Simulation summary

[CCSD(T)//ωB97X-D3(BJ)] polar dissociation of an isolated SiCl₃(OH) molecule to SiCl₂(OH)⁺ and Cl⁻ by electron impact (remark: not checked against measurements): thermodynamic threshold (T = 0 K) = 8.77 eV
[r2SCAN+rVV10//rev-vdW-DF2] reaction 179/14 Ni2Si(s) + Ni(dmap)2(g) → 6/7 Ni31Si12(s) + 1/2 Si3N4(s) + SiO2(s) + 4 C(s) + 6 CH4(g), dmap: 1-dimethylamino-2-propoxide (remark: this method missed its lab check, putting depositions too far uphill): ΔE_elec of reaction = -9.88 eV, Gibbs reaction energy at 200 °C, all gases at 1 bar each = -13.60 eV, Gibbs reaction energy at 300 °C, all gases at 1 bar each = -14.26 eV, Gibbs reaction energy at 400 °C, all gases at 1 bar each = -14.91 eV
[PBEsol ΔSCF on r2SCAN+rVV10 geometries] pristine (1̄11) facet of m-ZrO₂, C atom (bonded to 3 H and N; one of 4 alike) of intact adsorbed SiMe2(NMe2)2, coverage 0.75 per nm² (remark: not checked against measurements): C 1s core-level shift with respect to C bound to 3 H and N in gaseous bis(dimethylamino)dimethylsilane = -0.10 eV
[G0W0 from r2SCAN + r2SCAN relaxation energies] 3C-SiC (#216), interstitial titanium (Tiᵢ) (remark: a lower state may be missing; less sure for a partly filled d or f shell; an unsure finite-size correction; not converged with the cell's size; not checked against measurements): trap level Et − Ev (4+/3+) = 0.85 eV
[CCSD(T)//ωB97X-D3(BJ)] the gas-phase dissociative ionization e⁻ + CrBr2 → CrBr + Br⁺ + 2 e⁻ (remark: not checked against measurements): thermodynamic threshold (T = 0 K) = 14.95 eV
[PBE0-D3(BJ)/SMD//B3LYP-D4] the aqueous cleavage of the Ge-H bond of GeH(GeH3)F-H (a cluster model of germanium) by F⁻, 3 further explicit waters, etchant at 1 mol/L, associative path (remark: this method missed its lab check): ΔGRC relative to isolated reactants (T = 25 °C) = 36.9 kJ mol⁻¹, Gibbs free energy change for forming the intermediate adduct from the separated reactants at 25 °C = 24.4 kJ mol⁻¹, ΔG(TS2, Ge–H cleavage + H transfer) vs. separated reactants at 25 °C = 154.8 kJ mol⁻¹, ΔG of the product complex vs. separated reactants (25 °C) = 9.6 kJ mol⁻¹
[DFT-r2SCAN] amorphous 1:1:4 indium-gallium-zinc oxide, In atom (bonded to 5 O; 3.45 Å from the defect) at interstitial H (charge +1; as a hydroxyl; nearest metals Zn at 2.4 Å, Zn at 2.4 Å, Zn at 2.5 Å, Zn at 2.7 Å and Zn at 2.8 Å) (remark: not checked against measurements; a learned potential made the glass; without the cell's charged background, about 0.2 eV higher per unit of positive charge; with the core hole its sign may differ): initial-state ΔBE(In 1s) vs. the In mean in the defect-free film = -0.47 eV, In 1s BE shift (initial state only, same atom, defective minus pristine) = -0.11 eV
[r2SCAN+rVV10] amorphous Al₂O₃ with 7.2 OH/nm², MoO2Cl2 adsorbed on a full inhibitor layer of butyl(dimethylamino)dimethylsilane (bound by SiMe2(nBu)(NMe2) + H* → SiC6H15* + C2H7N; 2.7 per nm²), 1.11 nm² cell (remark: not checked against measurements; one patch of a glass that a learned potential made; the slab has a lower form): adsorption energy for molecular (undissociated) adsorption, negative if favourable = -0.47 eV
[detailed balance with unit sticking on r2SCAN+rVV10//rev-vdW-DF2] BF₃/Rh(211) adsorption system (remark: the same calculation in rev-vdW-DF2 missed its lab check on binding energies; the slab's lower magnetic state isn't used): log10(k_des/s⁻¹) at 200 °C = 10.8, log10(k_des/s⁻¹) at 300 °C = 11.4, log10(k_des/s⁻¹) at 400 °C = 11.7
[PBEsol on HSE06 geometries] diamond cubic Si (#227), substitutional rhenium dopant (Re_{Si}), charge +1, spin 1, about Td symmetry, nucleus: Re with 4 Si at 2.41 Å, part of the defect and with the most spin (remark: transition-metal guests' couplings missed their lab check; another electronic state than HSE06's; not a gapped ground state in this method; the orbital term is left out, and may be large): isotropic ¹⁸⁷Re hyperfine coupling a = -45.5 MHz, axial ¹⁸⁷Re hyperfine coupling b (A∥ = a + 2b) = 0.00 MHz
[HSE06 on r2SCAN+rVV10 geometries] lanthanum substituted for hafnium at the head-to-tail 90° domain wall on the (011) plane of Hf₀.₅Zr₀.₅O₂ (space group Pca2_1), a twin that exchanges b and c, by the operation (a,c,b), cations ordered in planes that alternate along a, charge -1, defect at (0, 0, 0) of the non-polar parent's cell, one defect per 75 Å² of wall (remark: not checked against measurements; the periodic cell distorts the wall's potential step; the wall slides freely from some places; uncorrected for its images' field, which can attract the wall): trapping energy of the defect at the domain wall, positive if attractive = 0.166 eV
[rev-vdW-DF2] the reaction NH3* + I* → NH2* + HI* on Ni(111) (remark: not checked against measurements): reaction energy with each species adsorbed separately = 2.02 eV
[PBEsol + dilute-defect thermodynamics] orthorhombic ZrSi₂ (#63), 0.2 at.% excess Zr (remark: the same calculation in r2SCAN missed its lab check on diffusion in compounds): apparent activation energy of b-axis diffusion at 300 °C, Si vacancy mechanism, formation plus migration = 1.81 eV, effective Arrhenius activation energy at 300 °C for interstitial diffusion of Si along [010], defect formation included = 5.25 eV
[DFT-HSE06] zinc-blende GeSi (F-43m), Ce on Ge's site (remark: a further charge may be stable; not checked against measurements): highest stable charge state = 1 e, lowest thermodynamically stable charge state = -1 e
[r2SCAN-D4//ωB97X-D3(BJ)] the gas-phase dissociative ionization e⁻ + OsOF3 → OsF3⁺ + O + 2 e⁻ (remark: not checked against measurements): thermodynamic threshold (T = 0 K) = 15.28 eV
[r2SCAN+rVV10] substrate-free film of 4 cation planes cleaved parallel to (111) from a rhombohedral HfO₂ crystal (R3), indexed on a 5.1 × 5.1 × 5.1 Å cell, bare, faces named by its polarization as cut (remark: not checked against measurements; the film left that phase as it relaxed, and what it became depends on the search): layer-resolved ECoN, cation layer 1 from the positive (P+) polar surface = 5.8, layer-resolved ECoN, cation layer 2 from the positive (P+) polar surface = 6.7, layer-resolved ECoN, cation layer 3 from the positive (P+) polar surface = 6.7, layer-resolved ECoN, cation layer 4 from the positive (P+) polar surface = 5.7
[transition-state theory on rev-vdW-DF2//r2SCAN+rVV10] TiN (100), bare, reaction [C4H9O3P]H* + Ru(EtCp)2 → [C4H9O3P]Ru(EtCp)* + EtCpH (Ru(EtCp)2 = bis(ethylcyclopentadienyl)ruthenium) at a full inhibitor layer of butylphosphonic acid (bound by BuPO3H2 → PC4H10O3* + ½ H2; 5.6 per nm²), 1.78 nm² cell, gas at 10 Pa (remark: not checked against measurements; from a constrained structure, not a true saddle; with estimated vibrations): log10 of the reaction probability per impingement at T = 250 °C = -91.6
[HISS] As dangling bond (backed by three Ga) with added H near the interface of HfO2 on GaAs(110), 0.9 Å into the GaAs from interface 1, the upper (110) face of GaAs against HfO2 (remark: one site in one model; shallow levels aren't counted; a lower structure may be missing): q (E_VBM ≤ EF ≤ E_CBM, GaAs) = 0.00 e
[DFT-r2SCAN] amorphous 1:3:2 indium-gallium-zinc oxide, Zn atom (bonded to 4 O; 3.81 Å from the defect) at an O vacancy holding two H (charge +2; as one H on metal and a hydroxyl; the missing O was bonded to 1 In, 1 Ga and 2 Zn; nearest metals Ga at 1.7 Å, Zn at 2.1 Å, Zn at 2.3 Å, In at 2.8 Å and Ga at 3.5 Å) (remark: such values missed their lab check; a learned potential made the glass): ⁶⁷Zn quadrupole coupling constant (C_Q) = 26.6 MHz, quadrupolar asymmetry = 0.43
[DFT-r2SCAN] polar orthorhombic (Pca21) ZrO2 with Gd on 6.25% of the cation sites and compensating vacancies on 1.56% of the O sites, stress-free, one quasi-random Zr30Gd2O63 cell, uniform polarization reversal with oxygen crossing the cation planes, through Pbcm (remark: the same calculation in r2SCAN+rVV10 missed its lab check; real films switch at far lower fields): intrinsic Ec from the steepest slope of the path (forward) = 16.1 MV/cm, theoretical intrinsic coercivity from the steepest slope of the polarization-reversal path, backward = 14.6 MV/cm
[PBE0-D3(BJ)//ωB97X-D3(BJ)] the gas-phase dissociative ionization e⁻ + GeH2(NMe3) → GeH(NMe3)⁺ + H + 2 e⁻ (remark: not checked against measurements): thermodynamic threshold (T = 0 K) = 8.91 eV
[DFT-HSE06] an O vacancy near the interface of amorphous HfO2 on amorphous InGaZnO4, 6.4 Å into the amorphous InGaZnO4 from interface 1, at a site bonded to 1 Ga + 2 In + 1 Zn, Fermi level at the VBM of amorphous InGaZnO4, against O2 molecules (remark: one site in one model; not checked against measurements): defect formation energy in charge state +1 = 2.17 eV, defect formation energy in charge state 0 = 4.15 eV
[DFT-r2SCAN] the Ta adatom on Si-terminated CuAl2-type Ta2Si(211), top atoms shifted to the lowest form found in the cut's own cell (remark: not checked against measurements; may include the magnetism of the slab's underside; uses lower magnetic states in which it wasn't relaxed; this form of the face wouldn't be stable in equilibrium): ν0 along [1̄11] from the Vineyard formula = 2.6 THz, magnitude of the imaginary phonon frequency at the diffusion saddle point, along [1̄11] = 1.9 THz
[ωB97M-V//PBE0-D3(BJ)] gas-phase reaction Ba(Me-amd)2 → Ba(Me-amd) + Me-amd, Me-amd: N,N'-dimethylacetamidinato (remark: not checked against measurements): bond-breaking enthalpy at 298 K = 381.7 kJ mol⁻¹, reaction Gibbs free energy at 298 K and 1 bar = 328 kJ mol⁻¹, reaction Gibbs free energy at 500 K and 1 bar = 289 kJ mol⁻¹, reaction Gibbs free energy at 700 K and 1 bar = 250 kJ mol⁻¹
[DFT-r2SCAN] La_i in amorphous Ti₃₇Al₂₇C₃₆, relaxed from the largest voids, mean over sites (remark: this method missed its lab check; a learned potential made the glass; single hops understate the barrier to diffusion): activation energy of the lowest-barrier elementary jump = 1.80 eV, E_sol at the saddle point of the easiest hop, referenced to bulk La = 2.15 eV
[rev-vdW-DF2] SiI₃(ads) on Mo₅Si₃(110) with Si termination (remark: some starts fell apart, so it may be short-lived): d_min(I–Mo), adsorbate I to surface Mo = 2.92 angstrom, d_min(Si–Mo), adsorbate Si to surface Mo = 2.48 angstrom, d_min(Si_ads-Si_surf) = 2.87 angstrom, longest I-Si bond length in the adsorbate = 2.64 angstrom
[ωB97X-D3(BJ)] gaseous GaClBr2⁻, doublet, anion of: dibromochlorogallium: Ga partial atomic charge (Hirshfeld) = 0.12 e, Cl partial atomic charge (Hirshfeld) = -0.37 e, Hirshfeld charge per Br atom = -0.37 e, Ga Hirshfeld spin population = 0.65, Cl Hirshfeld spin population = 0.10, Hirshfeld spin population ρ_spin of each Br = 0.12
[r2SCAN-D4//ωB97X-D3(BJ)] vapor-phase elimination of atomic H from CH₃F to give CH₂F (remark: not checked against measurements): 0 K bond dissociation energy = 4.06 eV
[r2SCAN+rVV10] Cu₂O(100) with a bridging OH density of 5.6 nm⁻², as a model of the native oxide on Cu, reaction [C2H5O]* + Hf(NMe2)4 → NMe2* + [C2H5O]Hf(NMe2)3 (Hf(NMe2)4 = tetrakis(dimethylamido)hafnium) at a full inhibitor layer of ethanol (bound by EtOH + OH* → C2H5O* + H2O; 5.6 per nm²), less one molecule per cell,, 1.43 nm² cell (remark: not checked against measurements; in the adsorbed product the ligand only bridges to the surface; other bonds change too): energy of the adsorbed products relative to the separated reactants = 0.73 eV
[r2SCAN+rVV10] single W atom on unsupported 1H-phase WSe₂ monolayer with one substitutional O at an upper-face Se site (remark: this method missed its lab check; a lower state that displaces an atom of the sheet isn't counted): −ΔE_ads at the most stable site, relative to the free atom = 3.32 eV, E_f at the lowest-energy site (μ_W = bulk W) = 5.04 eV, most favorable site energy, adatom on the perfect sheet as reference = -2.14 eV
[DFT-r2SCAN] hexagonal Ru (#194), interstitial phosphorus diffusion, at the highest saddle for diffusion in three dimensions, P next to 4 Ru: q_Bader(P) = 0.56 e, Bader atomic volume of phosphorus = 9.5 Å³
[DFT-PBEsol] Pca2₁ ZrO₂ with Ce on 6.25% of cation sites, the dopants filling neighbouring cation planes one after another along b, stress-free, Zr30Ce2O64 cell, single domain, axis 1 the long one and 3 along the polarization as counted from fluorite (remark: not checked against measurements): d33 = -3.3 pm/V, d31 = -1.9 pm/V, d32 = -3.1 pm/V, d15 = -2.7 pm/V, d24 = 9.8 pm/V, d33,f piezo coefficient of a clamped thin film (c-axis direction) = -5.00 pm/V